DFT results

Task: estimate the r2SCAN+rVV10 result for the (0 0 1) BaMg2Bi2 surface in I4/mmm (top layer a half-occupied layer of Ba, then Bi).
Answer: outward displacement of the outermost Ba atoms relative to the slab centre -0.81 Å

Task: estimate the r2SCAN result for the (110) surface of Ni3Ga in Pm-3m (ending in half a plane of NiGa over 2 Ni).
Answer: outward displacement of the outermost Ga atoms relative to the slab centre -0.06 Å and outward displacement of the outermost Ni atoms relative to the slab centre -0.16 Å

Q: What does r2SCAN give for the (10-12) Zr surface in P6_3/mmc (top layer Zr, then 2 Zr)?
A: The outward displacement of the outermost Zr atoms relative to the slab centre is -0.15 Å.

Q: What does r2SCAN+rVV10 give for the (0 1 1) BiGe4Te5 surface in Immm (top layer a half-occupied layer of Te, then Ge, Te and Ge)?
A: The outward displacement of the outermost Te atoms relative to the slab centre is 0.05 Å.

Q: What does r2SCAN give for the (0001) LaCuSi surface in P6_3/mmc (top layer a half-occupied layer of La, then CuSi)?
A: The outward displacement of the outermost La atoms relative to the slab centre is -0.40 Å.

Task: estimate the r2SCAN result for the (2 -2 1) Ca4HfN4 surface in P-1 (top layer Ca4HfN4, then Ca4HfN4).
Answer: outward displacement of the outermost Hf atoms relative to the slab centre -0.07 Å

Task: estimate the r2SCAN+U result for the (10-1) surface of BiMnO(PO4) in P21/c (ending in O over O, O and BiMn).
Answer: outward displacement of the outermost O atoms relative to the slab centre -0.36 Å

Task: estimate the r2SCAN result for the (1 0 1) YTiGe surface in I4/mmm (top layer a half-occupied layer of Ti, then Y).
Answer: outward displacement of the outermost Ti atoms relative to the slab centre -0.20 Å

Q: What does r2SCAN give for the (1 0 1) Pt2ZnAl surface in P4/mmm (top layer a half-occupied layer of Zn, then Pt)?
A: The outward displacement of the outermost Zn atoms relative to the slab centre is -0.47 Å.

Q: What does r2SCAN+rVV10 give for the (1 1 0) surface plane of maslovite (BiPtTe) (top layer a half-occupied layer of Te, then BiPt2Te)?
A: The outward displacement of the outermost Te atoms relative to the slab centre is -0.11 Å.

Q: What does r2SCAN give for the (1 1 1) antiferroelectric NaCN surface (top layer C, then Na)?
A: The outward displacement of the outermost C atoms relative to the slab centre is -0.13 Å.

Task: estimate the r2SCAN+U+rVV10 result for the (0 0 1) CsTi2Cl7 surface in P2_1/m (top layer Cs (out of CsCl3), then 3 Cl (out of CsCl3) and Ti2Cl).
Answer: outward displacement of the outermost Cs atoms relative to the slab centre -0.47 Å

Task: estimate the r2SCAN result for the (01-12) Ba4Nb2O9 surface in P-3m1 (top layer a half-occupied layer of O, then Nb).
Answer: outward displacement of the outermost O atoms relative to the slab centre -0.71 Å

Task: estimate the r2SCAN result for the (0001) Ba6Ga5O surface in R-3c (top layer a half-occupied layer of O, then Ga).
Answer: outward displacement of the outermost O atoms relative to the slab centre -0.66 Å

Q: What does r2SCAN give for the (101) surface of BiCuOTe in P4/nmm (ending in Te over CuO)?
A: The outward displacement of the outermost Te atoms relative to the slab centre is 0.14 Å.

Task: estimate the r2SCAN result for the (1 1 0) Cr3Ga surface in Pm-3n (top layer a half-occupied layer of Ga, then 2 Cr).
Answer: outward displacement of the outermost Ga atoms relative to the slab centre -0.10 Å

Task: estimate the r2SCAN result for the (0 0 1) Sr2Ti2O5 surface in P4/mmm (top layer a half-occupied layer of Sr, then 2 O).
Answer: outward displacement of the outermost Sr atoms relative to the slab centre -0.16 Å

Task: estimate the r2SCAN result for the (1 0 -1) Bi2NiCoO6 surface in P2_1/c (top layer 2 O, then O).
Answer: outward displacement of the outermost O atoms relative to the slab centre -0.19 Å

Task: estimate the r2SCAN result for the (1 1 0) MgCo2Si surface in P4/mmm (top layer MgCo2Si, then MgCo2Si).
Answer: outward displacement of the outermost Mg atoms relative to the slab centre 0.29 Å, outward displacement of the outermost Co atoms relative to the slab centre -0.06 Å and outward displacement of the outermost Si atoms relative to the slab centre 0.01 Å

Q: What does r2SCAN+rVV10 give for the (2 1 0) ordered GaSb0.75As0.25 surface in P-43m (top layer a half-occupied layer of SbAs, then Ga)?
A: The outward displacement of the outermost Sb atoms relative to the slab centre is -0.03 Å and the outward displacement of the outermost As atoms relative to the slab centre is -0.24 Å.

Q: What does r2SCAN give for the (1 1 0) cubic SrZrO3 surface (top layer a half-occupied layer of O, then SrZrO)?
A: The outward displacement of the outermost O atoms relative to the slab centre is -0.63 Å.

Q: What does r2SCAN give for the (1 0 1) Mn8N surface in I4/mmm (top layer a half-occupied layer of N, then 3 Mn)?
A: The outward displacement of the outermost N atoms relative to the slab centre is -1.03 Å.

Task: estimate the r2SCAN+rVV10 result for the (011) surface of BaGa2Sb2 in Pnma (ending in Sb over Ga).
Answer: outward displacement of the outermost Sb atoms relative to the slab centre 0.32 Å

Q: What does r2SCAN give for the (10-11) SrCa2Ag2Al7 surface in R-3m (top layer a half-occupied layer of Sr, then Al)?
A: The outward displacement of the outermost Sr atoms relative to the slab centre is -0.12 Å.

Q: What does r2SCAN give for the (10-10) surface of Y3Mg3PtZn2 in P-62m (ending in Y over Zn)?
A: The outward displacement of the outermost Y atoms relative to the slab centre is -0.16 Å.

Q: What does r2SCAN give for the (0001) Sr5Nb4O15 surface in P-3c1 (top layer Sr, then 3 O)?
A: The outward displacement of the outermost Sr atoms relative to the slab centre is -0.39 Å.

Q: What does r2SCAN give for the (10-11) SnNbSe2 surface in P6_3/mmc (top layer a half-occupied layer of Sn, then Se)?
A: The outward displacement of the outermost Sn atoms relative to the slab centre is -0.61 Å.

Q: What does r2SCAN give for the (10-11) surface of Hf6InN in R-3 (ending in half a plane of In over Hf)?
A: The outward displacement of the outermost In atoms relative to the slab centre is -0.17 Å.

Q: What does r2SCAN+rVV10 give for the (0001) Sr8AuN4 surface in R-3m (top layer a half-occupied layer of Au, then 4 Sr)?
A: The outward displacement of the outermost Au atoms relative to the slab centre is -0.03 Å.

Q: What does r2SCAN give for the (1 1 0) Mg surface in I4/mmm (top layer Mg, then Mg)?
A: The outward displacement of the outermost Mg atoms relative to the slab centre is 0.02 Å.

Q: What does r2SCAN+rVV10 give for the (1 1 0) rock-salt LaTe surface in Fm-3m (top layer LaTe, then LaTe)?
A: The outward displacement of the outermost La atoms relative to the slab centre is -0.27 Å and the outward displacement of the outermost Te atoms relative to the slab centre is 0.12 Å.

Task: estimate the r2SCAN result for the (100) surface of rock-salt CaO in Fm-3m (ending in CaO over CaO).
Answer: outward displacement of the outermost Ca atoms relative to the slab centre -0.03 Å and outward displacement of the outermost O atoms relative to the slab centre -0.05 Å